Relaxed structures from a DFT study of an N vacancy near the interface of Al2SiO5 on GaN(0001)

They can include metastable forms and reference structures, such as a clean host or a free molecule. Learned potentials proposed many of the starting structures, and made any amorphous part.

A periodic cell (Al30Ga75H4N74O76Si15, net moment 1 μB), relaxed in r2SCAN:
274
Lattice="11.4785 0 0 -0.4415 11.47 0 0.5053 -0.5656 23.5528" pbc="T T T"
N 5.79 3.322 0.024
N 2.701 4.049 0.018
N 11.141 4.704 0.019
N 3.619 0.941 0.085
N 0.497 1.673 0.064
N 8.066 5.594 0.149
N 10.479 7.812 0.069
N 7.34 8.62 0.101
N 9.447 10.87 0.078
N 4.948 6.39 0.238
Ga 8.502 0.701 0.522
Ga 5.409 1.491 0.565
Ga 7.603 3.76 0.626
Ga 5.912 9.838 0.579
Ga 2.854 10.556 0.589
Ga 2.269 2.245 0.679
Ga 10.677 2.971 0.673
Ga 4.456 4.584 0.711
Ga 1.397 5.38 0.659
Ga 9.915 6.036 0.67
Ga 3.52 7.67 0.724
Ga 0.915 8.155 0.68
Ga 9.095 9.055 0.718
Ga -0.242 11.345 0.689
Ga 6.755 6.898 0.777
N 8.515 0.675 2.5
N 5.441 1.445 2.526
N 2.331 2.205 2.61
N 10.711 2.961 2.614
N 7.633 3.745 2.572
N 4.527 4.507 2.642
N 9.863 6.037 2.618
N 0.62 8.316 2.638
N 9.014 9.09 2.645
N 5.893 9.877 2.551
N 2.806 10.615 2.564
N -0.285 11.367 2.62
N 1.458 5.261 2.651
N 6.777 6.819 2.688
N 3.673 7.578 2.691
Ga 6.761 0.179 3.194
Ga 3.671 0.923 3.2
Ga 0.569 1.687 3.243
Ga 8.942 2.453 3.202
Ga 5.863 3.23 3.204
Ga 11.175 4.749 3.241
Ga 8.099 5.525 3.243
Ga 7.223 8.618 3.241
Ga 4.128 9.365 3.237
Ga 1.054 10.095 3.238
Ga 9.414 10.889 3.221
Ga 2.765 3.987 3.258
Ga 4.99 6.299 3.25
Ga 1.916 7.041 3.296
Ga 10.341 7.816 3.253
N 6.759 0.176 5.153
N 3.663 0.928 5.163
N 0.574 1.687 5.195
N 8.956 2.454 5.152
N 5.869 3.227 5.155
N 2.777 3.978 5.205
N 11.171 4.748 5.189
N 8.086 5.52 5.188
N 4.989 6.286 5.198
N 1.903 7.051 5.238
N 10.307 7.824 5.205
N 7.2 8.602 5.19
N 4.114 9.362 5.192
N 1.03 10.117 5.197
N 9.408 10.885 5.173
Ga 0.136 -0.097 5.83
Ga 8.524 0.678 5.8
Ga 5.424 1.447 5.784
Ga 2.342 2.195 5.824
Ga 10.722 2.964 5.794
Ga 7.634 3.729 5.786
Ga 4.545 4.504 5.801
Ga 1.458 5.261 5.82
Ga 9.857 6.034 5.799
Ga 6.752 6.805 5.796
Ga 3.678 7.572 5.822
Ga 0.592 8.342 5.844
Ga 8.97 9.098 5.81
Ga 5.87 9.866 5.821
Ga 2.789 10.621 5.837
N 8.531 0.677 7.748
N 5.413 1.453 7.73
N 10.725 2.965 7.743
N 7.633 3.726 7.734
N 4.531 4.506 7.747
N 9.859 6.034 7.74
N 6.737 6.799 7.743
N 11.597 -0.104 7.798
N 2.332 2.19 7.79
N 1.457 5.269 7.763
N 3.672 7.569 7.767
N 0.596 8.358 7.799
N 8.961 9.087 7.763
N 5.855 9.861 7.772
N 2.779 10.612 7.802
Ga 6.75 0.19 8.342
Ga 8.079 5.528 8.314
Ga 3.674 0.917 8.41
Ga 0.549 1.686 8.393
Ga 8.965 2.464 8.373
Ga 5.853 3.239 8.356
Ga 2.773 3.995 8.383
Ga 11.173 4.748 8.358
Ga 4.971 6.283 8.397
Ga 1.916 7.055 8.394
Ga 10.305 7.819 8.371
Ga 7.188 8.579 8.379
Ga 9.381 10.858 8.425
Ga 4.094 9.327 8.452
Ga 1.022 10.136 8.476
N 8.088 5.541 10.239
N 6.745 0.216 10.26
N 8.969 2.48 10.332
N 5.841 3.257 10.296
N 2.751 3.996 10.345
N 11.175 4.74 10.305
N 4.954 6.263 10.349
N 1.916 7.049 10.328
N 10.332 7.803 10.308
N 7.168 8.565 10.322
N 3.674 0.914 10.375
N 0.524 1.68 10.358
N 4.085 9.3 10.418
N 9.335 10.84 10.402
N 1.01 10.169 10.488
Ga 7.619 3.784 10.844
Ga 9.846 6.03 10.845
Ga 8.472 0.701 10.948
Ga 5.445 1.457 10.912
Ga 2.312 2.196 10.858
Ga 1.44 5.29 10.929
Ga 6.731 6.771 10.879
Ga 0.605 8.322 10.935
Ga 5.87 9.882 10.902
Ga 11.51 -0.081 11.034
Ga 10.717 2.991 10.966
Ga 4.52 4.505 10.988
Ga 8.939 9.006 11.014
Ga 3.655 7.509 11.116
Ga 2.834 10.607 11.128
H 9.069 8.629 12.489
O 5.993 10.389 12.605
O 2.277 2.039 12.725
O 7.588 3.817 12.693
O 9.771 5.655 12.688
O 6.805 6.38 12.663
O 0.999 8.238 12.746
O 8.393 1.068 12.811
O 5.513 1.791 12.775
O 4.172 4.16 12.823
O 1.129 5.473 12.813
O 11.111 0.336 12.883
O 11.118 3.131 12.878
O 3.564 7.042 12.896
O 3.274 10.632 12.921
Al 7.166 2.242 13.4
Al 0.64 1.74 13.478
Al 3.921 2.229 13.498
Al 11.114 4.813 13.461
Al 8.167 5.438 13.478
Al 2.115 6.639 13.741
Al 9.535 0.157 13.863
O 8.154 10.072 13.977
Si 6.465 10.074 14.074
Si 0.579 8.845 14.185
Al 6.325 7.054 14.254
Si 4.264 4.763 14.358
Si 2.865 10.87 14.443
O 10.516 8.866 14.487
O 1.362 10.209 14.526
O 8.107 7.058 14.571
O 5.91 8.657 14.576
O 3.534 0.993 14.751
O 5.462 5.667 14.824
Al 8.843 8.627 14.825
O 8.644 4.548 14.905
O 4.252 3.227 14.983
O 2.808 5.304 14.965
O 1.175 7.533 15.042
O 0.865 1.618 15.12
O 7.274 2.315 15.073
O 6.534 -0.321 15.181
O 11.113 5.259 15.228
O 9.738 0.696 15.456
O 3.569 10.342 15.872
Si 9.679 4.806 16.036
Al 3.871 2.146 16.398
Al 11.514 6.783 16.35
O 8.579 9.174 16.413
Si 6.765 2.429 16.542
Al 1.121 1.181 16.721
Al 2.355 4.646 16.676
Al 5.224 11.013 16.663
O 5.448 1.428 16.765
O 9.896 3.476 16.932
Al 9.417 1.107 17.039
O 1.278 3.297 17.011
O 9.694 6.176 16.971
O 0.743 10.838 16.992
O 6.456 3.904 17.05
O 1.482 6.111 17.176
O 4.082 7.261 17.213
O 2.801 1.089 17.322
O 11.232 8.236 17.28
O 3.765 3.784 17.392
Al 2.653 10.75 17.421
O 7.806 1.644 17.582
O 6.749 6.778 17.698
Si 8.131 9.637 17.836
O 6.531 10.102 17.779
Al 11.322 3.237 17.912
Al 2.491 7.423 17.915
Si 0.383 9.535 17.918
O 11.122 1.405 17.978
O 2.01 9.136 18.085
O 9.345 -0.363 18.225
Al 8.428 6.752 18.247
O 4.233 10.82 18.236
Al 5.282 4.03 18.339
Si 5.305 7.131 18.256
O 8.461 8.43 18.858
O 4.871 5.679 19.123
O 11.185 10.148 19.223
Al 10.689 0.097 19.316
O 11.131 4.147 19.347
Al 5.457 10.112 19.266
Al 7.343 1.844 19.424
O 5.935 2.826 19.393
O 8.675 5.377 19.352
O 5.124 8.33 19.351
O 2.451 6.78 19.495
O 8.996 2.618 19.593
Si 9.567 4.162 19.814
O 7.157 0.125 20.005
Si 3.509 5.868 20.179
O 3.127 4.394 20.553
O 10.642 0.95 20.919
O 5.394 10.048 21.112
O 2.986 9.095 21.232
O 1.689 -0.364 21.302
O 7.486 2.085 21.382
O 1.361 2.717 21.382
O 9.902 3.869 21.44
O 0.331 5.903 21.379
O 9.503 7.294 21.374
O 6.454 7.449 21.434
O 0.36 8.562 21.371
O 8.077 9.845 21.362
O 6.261 4.449 21.461
O 4.132 6.625 21.475
Al 4.614 8.461 21.514
Si 6.798 10.804 21.506
Al 9.303 2.144 21.554
O 4.626 2.224 21.561
Al 3.137 3.143 21.717
Al 11.711 4.204 21.674
Al 8.035 8.123 21.743
Al 0.823 1.045 21.765
Si 6.094 2.886 21.797
Si 11.037 7.234 21.846
Si 1.576 9.574 21.769
Al 5.724 5.975 21.979
H 4.123 0.413 22.617
H 9.946 10.227 22.612
H 8.59 5.067 22.684
N 7.221 -0.313 23.271
N 9.429 1.922 23.446
N 4.7 8.761 23.48
N 1.571 9.533 23.548

A periodic cell (Al30Ga75H4N74O76Si15, charge -1), relaxed in r2SCAN:
274
Lattice="11.4785 0 0 -0.4415 11.47 0 0.5053 -0.5656 23.5528" pbc="T T T"
N 5.783 3.338 0.045
N 2.683 4.067 0.032
N 11.097 4.67 0.037
N 3.615 0.946 0.097
N 0.495 1.671 0.066
N 10.472 7.816 0.066
N 7.35 8.624 0.112
N 9.445 10.874 0.085
N 8.063 5.597 0.159
N 4.943 6.416 0.256
Ga 8.5 0.703 0.52
Ga 5.405 1.494 0.566
Ga 7.605 3.765 0.634
Ga 1.347 5.43 0.648
Ga 5.938 9.859 0.584
Ga 2.844 10.546 0.589
Ga 2.266 2.258 0.681
Ga 10.663 2.951 0.681
Ga 4.434 4.609 0.723
Ga 9.922 6.044 0.676
Ga 3.519 7.739 0.742
Ga 1.002 8.04 0.674
Ga 9.111 9.052 0.721
Ga -0.233 11.335 0.683
Ga 6.754 6.903 0.785
N 8.52 0.672 2.505
N 5.447 1.443 2.532
N 2.336 2.2 2.616
N 10.714 2.948 2.626
N 7.638 3.743 2.583
N 9.87 6.03 2.628
N 0.633 8.297 2.643
N 5.906 9.878 2.562
N 2.815 10.608 2.571
N -0.277 11.359 2.622
N 4.531 4.507 2.656
N 1.466 5.245 2.675
N 6.789 6.816 2.699
N 3.698 7.577 2.726
N 9.025 9.085 2.652
Ga 6.768 0.179 3.197
Ga 3.673 0.917 3.197
Ga 0.575 1.678 3.243
Ga 8.946 2.447 3.207
Ga 5.866 3.228 3.204
Ga 11.186 4.741 3.241
Ga 8.11 5.522 3.246
Ga 10.358 7.808 3.249
Ga 7.234 8.615 3.245
Ga 4.139 9.363 3.246
Ga 1.061 10.076 3.224
Ga 9.423 10.884 3.219
Ga 2.768 3.981 3.264
Ga 5.003 6.297 3.262
Ga 1.932 7.028 3.297
N 6.765 0.173 5.161
N 3.668 0.923 5.168
N 0.58 1.68 5.202
N 8.96 2.449 5.161
N 5.875 3.221 5.161
N 2.786 3.969 5.22
N 11.174 4.74 5.198
N 8.092 5.514 5.197
N 5 6.277 5.215
N 1.912 7.044 5.25
N 10.313 7.818 5.211
N 7.207 8.597 5.199
N 4.122 9.361 5.205
N 1.035 10.11 5.197
N 9.414 10.88 5.177
Ga 0.143 -0.105 5.827
Ga 8.53 0.672 5.801
Ga 5.428 1.442 5.784
Ga 2.347 2.188 5.826
Ga 10.728 2.958 5.794
Ga 7.639 3.724 5.788
Ga 4.552 4.496 5.806
Ga 1.464 5.254 5.816
Ga 9.864 6.029 5.8
Ga 6.76 6.8 5.8
Ga 3.686 7.567 5.819
Ga 0.6 8.335 5.841
Ga 8.979 9.092 5.809
Ga 5.877 9.863 5.823
Ga 2.792 10.616 5.836
N 5.416 1.448 7.735
N 10.729 2.959 7.749
N 7.636 3.722 7.74
N 9.863 6.03 7.746
N 11.6 -0.11 7.802
N 8.535 0.672 7.754
N 2.335 2.184 7.797
N 4.535 4.501 7.757
N 1.461 5.264 7.768
N 6.743 6.795 7.751
N 3.677 7.564 7.771
N 0.6 8.353 7.803
N 8.966 9.083 7.768
N 5.859 9.857 7.779
N 2.781 10.607 7.806
Ga 6.754 0.186 8.342
Ga 8.083 5.524 8.315
Ga 3.676 0.911 8.41
Ga 0.552 1.679 8.392
Ga 8.969 2.459 8.372
Ga 5.857 3.233 8.358
Ga 2.776 3.99 8.382
Ga 11.177 4.743 8.356
Ga 4.975 6.279 8.397
Ga 1.92 7.05 8.39
Ga 10.309 7.815 8.37
Ga 7.193 8.575 8.379
Ga 4.097 9.323 8.449
Ga 9.385 10.852 8.426
Ga 1.024 10.131 8.476
N 8.091 5.538 10.243
N 6.747 0.212 10.262
N 8.971 2.476 10.334
N 5.843 3.252 10.3
N 2.752 3.991 10.346
N 11.176 4.735 10.307
N 1.919 7.043 10.328
N 10.335 7.799 10.312
N 7.17 8.561 10.324
N 3.675 0.91 10.379
N 0.525 1.674 10.361
N 4.956 6.259 10.352
N 4.085 9.295 10.419
N 9.336 10.834 10.407
N 1.011 10.165 10.494
Ga 7.621 3.78 10.843
Ga 9.849 6.027 10.843
Ga 8.473 0.698 10.949
Ga 5.446 1.453 10.914
Ga 2.313 2.191 10.856
Ga 1.442 5.285 10.925
Ga 6.732 6.768 10.878
Ga 0.609 8.317 10.934
Ga 5.871 9.878 10.897
Ga 11.511 -0.086 11.036
Ga 10.718 2.986 10.964
Ga 4.521 4.5 10.986
Ga 8.94 9 11.015
Ga 3.658 7.505 11.115
Ga 2.836 10.602 11.129
H 9.055 8.609 12.488
O 5.977 10.384 12.602
O 2.273 2.041 12.725
O 7.587 3.817 12.693
O 9.771 5.653 12.689
O 6.804 6.382 12.665
O 1.006 8.229 12.748
O 8.387 1.071 12.812
O 5.509 1.792 12.778
O 4.169 4.161 12.822
O 1.128 5.47 12.811
O 11.105 0.337 12.883
O 11.115 3.128 12.88
O 3.561 7.041 12.898
O 3.271 10.63 12.923
Al 7.161 2.245 13.401
Al 0.636 1.737 13.477
Al 3.916 2.231 13.499
Al 11.115 4.809 13.459
Al 8.165 5.44 13.474
Al 2.105 6.647 13.733
Al 9.53 0.161 13.864
O 8.144 10.079 13.963
Si 6.456 10.077 14.069
Si 0.572 8.845 14.182
Al 6.327 7.054 14.259
Si 4.254 4.768 14.355
Si 2.861 10.871 14.443
O 10.507 8.89 14.46
O 1.36 10.205 14.522
O 8.11 7.064 14.57
O 5.911 8.658 14.578
O 3.527 0.994 14.749
O 5.455 5.669 14.82
Al 8.839 8.638 14.812
O 8.625 4.553 14.906
O 4.235 3.232 14.982
O 2.8 5.313 14.961
O 1.152 7.528 15.039
O 0.86 1.606 15.117
O 7.266 2.319 15.072
O 6.52 -0.317 15.17
O 11.104 5.247 15.225
O 9.727 0.702 15.456
O 3.563 10.342 15.871
Si 9.67 4.792 16.03
Al 3.857 2.154 16.402
Al 11.502 6.773 16.357
O 8.579 9.2 16.393
Si 6.752 2.437 16.541
Al 1.113 1.17 16.719
Al 2.35 4.654 16.672
Al 5.221 11.024 16.661
O 5.435 1.433 16.753
O 9.889 3.438 16.895
Al 9.412 1.145 17.035
O 1.272 3.304 16.989
O 6.438 3.917 17.03
O 9.694 6.156 16.974
O 0.74 10.831 16.985
O 1.476 6.114 17.175
O 4.074 7.25 17.194
O 2.792 1.088 17.322
O 11.216 8.237 17.265
O 3.754 3.79 17.388
Al 2.649 10.748 17.423
O 7.791 1.652 17.576
O 6.748 6.778 17.664
Si 8.132 9.657 17.82
O 6.533 10.125 17.765
Al 11.317 3.237 17.892
Al 2.492 7.421 17.915
Si 0.372 9.53 17.912
O 11.13 1.408 17.972
O 2 9.13 18.078
O 9.343 -0.346 18.214
Al 8.417 6.753 18.244
Si 5.306 7.131 18.231
O 4.23 10.823 18.23
Al 5.272 4.039 18.331
O 8.456 8.438 18.829
O 4.875 5.688 19.108
O 11.167 10.145 19.21
Al 10.682 0.102 19.318
O 11.103 4.183 19.289
O 8.647 5.376 19.346
O 5.139 8.335 19.31
Al 5.46 10.109 19.256
Al 7.333 1.861 19.431
O 5.915 2.82 19.357
O 2.456 6.778 19.491
O 8.994 2.623 19.573
Si 9.56 4.169 19.801
O 7.173 0.141 20.008
Si 3.521 5.877 20.181
O 3.15 4.399 20.549
O 10.639 0.96 20.914
O 5.402 10.052 21.089
O 2.991 9.113 21.229
O 1.674 -0.361 21.279
O 7.477 2.129 21.374
O 1.358 2.731 21.384
O 9.904 3.869 21.419
O 0.311 5.893 21.378
O 9.502 7.305 21.356
O 6.457 7.458 21.436
O 0.37 8.554 21.359
O 8.079 9.842 21.357
O 6.233 4.464 21.463
O 4.137 6.646 21.469
Si 6.805 10.809 21.502
Al 9.296 2.149 21.556
O 4.628 2.239 21.569
Al 4.613 8.486 21.55
Al 3.136 3.162 21.733
Al 11.701 4.205 21.723
Al 0.826 1.052 21.767
Si 6.086 2.906 21.831
Al 8.038 8.125 21.759
Si 1.573 9.58 21.774
Si 11.034 7.237 21.852
Al 5.719 5.994 21.999
H 4.115 0.414 22.628
H 9.946 10.228 22.619
H 8.592 5.07 22.693
N 7.227 -0.293 23.259
N 9.414 1.918 23.445
N 4.743 8.812 23.479
N 1.569 9.54 23.538

A periodic cell (Al30Ga75H4N74O76Si15, charge -1), relaxed in r2SCAN:
274
Lattice="11.4785 0 0 -0.4415 11.47 0 0.5053 -0.5656 23.5528" pbc="T T T"
N 4.851 6.362 0.026
N 3.557 0.961 0.058
N 0.469 1.65 0.056
N 8.04 5.577 0.117
N 10.333 7.849 0.117
N 7.226 8.598 0.078
N 0.97 10.113 0.059
N 9.347 10.874 0.102
N 2.618 4.049 0.18
Ga 8.435 0.737 0.479
Ga 5.358 1.529 0.494
Ga 10.669 2.981 0.643
Ga 7.559 3.747 0.56
Ga 4.442 4.574 0.63
Ga 5.849 9.859 0.575
Ga 2.766 10.562 0.622
Ga 2.218 2.241 0.716
Ga 9.865 6.03 0.656
Ga 6.628 6.832 0.659
Ga 3.486 7.678 0.666
Ga 0.944 7.97 0.743
Ga -0.34 11.353 0.731
Ga 1.288 5.418 0.78
Ga 8.957 9.065 0.752
N 8.461 0.681 2.478
N 5.391 1.445 2.482
N 7.595 3.733 2.531
N 5.842 9.876 2.543
N 2.289 2.175 2.642
N 10.683 2.958 2.6
N 4.507 4.493 2.599
N 9.823 6.021 2.612
N 6.717 6.799 2.613
N 2.758 10.606 2.58
N 3.651 7.554 2.676
N 0.586 8.293 2.672
N 8.946 9.084 2.667
N -0.348 11.363 2.651
N 1.42 5.229 2.756
Ga 6.71 0.185 3.17
Ga 3.64 0.912 3.203
Ga 8.905 2.454 3.177
Ga 5.832 3.221 3.175
Ga 8.044 5.519 3.198
Ga 4.956 6.274 3.232
Ga 10.294 7.802 3.242
Ga 7.152 8.585 3.219
Ga 4.082 9.341 3.226
Ga 1 10.081 3.237
Ga 9.345 10.889 3.227
Ga 0.524 1.685 3.263
Ga 2.755 3.964 3.253
Ga 11.126 4.736 3.269
Ga 1.897 7.024 3.32
N 6.72 0.173 5.14
N 8.922 2.45 5.143
N 5.839 3.215 5.142
N 3.633 0.919 5.171
N 0.536 1.683 5.216
N 2.759 3.962 5.216
N 11.126 4.738 5.216
N 8.045 5.514 5.164
N 4.957 6.268 5.191
N 10.265 7.817 5.205
N 7.153 8.585 5.178
N 4.076 9.351 5.189
N 0.988 10.113 5.204
N 9.361 10.882 5.181
N 1.875 7.045 5.263
Ga 11.571 -0.103 5.833
Ga 8.48 0.679 5.798
Ga 5.392 1.442 5.785
Ga 2.311 2.187 5.83
Ga 10.68 2.956 5.809
Ga 7.6 3.725 5.775
Ga 4.521 4.489 5.805
Ga 1.43 5.245 5.813
Ga 9.811 6.029 5.796
Ga 6.715 6.791 5.79
Ga 3.654 7.558 5.82
Ga 0.553 8.334 5.841
Ga 8.925 9.09 5.799
Ga 5.834 9.863 5.806
Ga 2.751 10.612 5.834
N 5.383 1.45 7.739
N 7.602 3.723 7.735
N 9.826 6.031 7.744
N 6.71 6.792 7.744
N 11.56 -0.105 7.806
N 8.494 0.678 7.755
N 2.302 2.187 7.803
N 10.692 2.961 7.763
N 4.508 4.499 7.758
N 1.433 5.259 7.767
N 3.652 7.558 7.768
N 0.563 8.353 7.801
N 8.927 9.089 7.76
N 5.83 9.864 7.764
N 2.747 10.609 7.803
Ga 8.049 5.523 8.32
Ga 6.717 0.189 8.357
Ga 3.643 0.914 8.418
Ga 0.52 1.682 8.403
Ga 8.931 2.462 8.384
Ga 5.826 3.233 8.371
Ga 2.751 3.991 8.394
Ga 11.147 4.749 8.361
Ga 4.949 6.274 8.408
Ga 1.89 7.049 8.382
Ga 10.267 7.819 8.366
Ga 7.157 8.575 8.373
Ga 4.071 9.323 8.432
Ga 9.345 10.859 8.431
Ga 0.988 10.134 8.472
N 8.066 5.537 10.25
N 6.712 0.219 10.285
N 8.943 2.48 10.349
N 5.817 3.25 10.319
N 11.161 4.749 10.317
N 1.898 7.05 10.317
N 10.297 7.807 10.304
N 7.144 8.564 10.315
N 3.642 0.914 10.389
N 0.501 1.683 10.373
N 2.74 3.997 10.365
N 4.939 6.255 10.368
N 4.069 9.299 10.388
N 9.304 10.85 10.417
N 0.978 10.172 10.488
Ga 9.824 6.035 10.849
Ga 5.406 1.456 10.95
Ga 2.288 2.199 10.882
Ga 7.594 3.784 10.862
Ga 1.433 5.298 10.937
Ga 6.715 6.776 10.893
Ga 0.576 8.319 10.913
Ga 5.843 9.876 10.902
Ga 8.438 0.706 10.978
Ga 10.694 2.997 10.969
Ga 4.503 4.499 11.022
Ga 8.908 9.011 11.02
Ga 11.482 -0.075 11.052
Ga 3.638 7.522 11.101
Ga 2.812 10.592 11.107
H 9.03 8.65 12.498
O 6.018 10.32 12.618
O 2.238 2.09 12.75
O 7.556 3.83 12.712
O 9.778 5.667 12.699
O 6.845 6.43 12.685
O 0.941 8.203 12.716
O 5.462 1.8 12.816
O 1.186 5.464 12.838
O 11.078 0.367 12.91
O 8.346 1.086 12.851
O 11.097 3.153 12.876
O 4.187 4.149 12.887
O 3.574 7.106 12.885
O 3.335 10.512 12.87
Al 7.112 2.261 13.434
Al 11.145 4.833 13.448
Al 0.612 1.774 13.495
Al 8.176 5.436 13.5
Al 3.872 2.243 13.592
Al 2.164 6.652 13.768
Al 9.504 0.188 13.902
O 8.144 10.095 14.02
Si 0.556 8.844 14.143
Si 6.459 10.077 14.107
Al 6.367 7.062 14.296
Si 4.314 4.762 14.407
O 1.342 10.229 14.388
Si 2.877 10.827 14.363
O 10.506 8.898 14.492
O 8.14 7.063 14.623
O 3.448 0.926 14.676
O 5.942 8.66 14.664
O 5.587 5.598 14.825
O 8.673 4.503 14.9
Al 8.847 8.654 14.869
O 2.963 5.484 15.017
O 1.162 7.562 15.028
O 7.13 2.39 15.11
O 4.128 3.258 15.116
O 6.491 -0.27 15.161
O 0.753 1.711 15.167
O 11.156 5.238 15.211
O 9.706 0.736 15.494
O 3.561 10.285 15.808
Si 9.737 4.757 16.003
Al 11.545 6.76 16.351
O 8.648 9.276 16.437
Al 1.044 0.823 16.552
Si 6.672 2.446 16.601
Al 5.636 -0.362 16.65
Al 3.629 2.37 16.701
O 5.308 1.513 16.836
O 10.084 3.356 16.803
O 0.748 10.573 16.805
O 1.764 3.48 16.864
Al 2.784 4.986 16.86
O 9.715 6.123 16.925
Al 9.479 1.385 17.028
O 6.565 3.898 17.236
O 1.509 6.182 17.166
O 2.671 0.974 17.29
Al 2.661 10.661 17.342
O 4.007 6.613 17.432
O 11.189 8.135 17.385
O 7.769 1.625 17.571
Al 11.712 3.25 17.62
O 3.969 3.852 17.722
O 6.761 6.786 17.711
O 6.553 10.149 17.789
O 11.311 1.404 17.859
Si 0.408 9.431 17.92
Si 8.17 9.717 17.863
Al 2.515 7.353 18.069
O 2.058 9.072 18.101
Al 8.463 6.745 18.217
O 4.207 10.807 18.182
O 9.377 -0.266 18.284
Si 5.332 6.878 18.429
Al 5.5 4.071 18.606
O 8.49 8.446 18.826
O 11.327 4.171 19.028
O 8.845 5.321 19.242
O 4.927 8.279 19.165
Al 5.403 10.022 19.189
O 11.315 10.234 19.164
Al 10.792 0.177 19.257
Al 7.543 1.762 19.451
O 9.209 2.561 19.451
O 5.308 5.603 19.497
O 2.207 6.636 19.537
Si 9.812 4.119 19.613
O 6.183 2.84 19.661
O 7.026 0.118 20.035
O 10.778 0.939 20.896
O 5.191 9.999 21.033
Si 2.307 6.581 21.092
O 10.217 3.901 21.236
O 1.887 -0.412 21.308
O 7.704 2.107 21.34
O 1.476 2.64 21.347
O 7.893 9.767 21.311
O 4.592 2.872 21.433
O 2.259 4.911 21.442
O 9.355 7.212 21.368
O 6.262 7.49 21.372
O 2.483 8.457 21.366
Al 9.495 2.203 21.537
Si 6.25 3.034 21.542
O 6.703 4.58 21.509
O 0.504 6.35 21.451
O 3.93 6.675 21.52
O 11.39 8.889 21.513
Si 6.647 10.758 21.488
Al 5.56 5.875 21.57
Al 4.583 8.386 21.614
Al 0.951 1.006 21.748
Al 0.505 4.328 21.685
Al 7.877 8.07 21.74
Al 3.033 3.387 21.887
Si 1.355 9.547 21.895
Si 10.824 7.43 21.954
H 3.986 0.381 22.592
H 8.515 5.046 22.649
H 9.898 10.213 22.639
N 7.14 -0.314 23.227
N 9.449 1.943 23.422
N 6.282 2.746 23.428
N 11.613 4.15 23.531
N 4.637 8.836 23.468
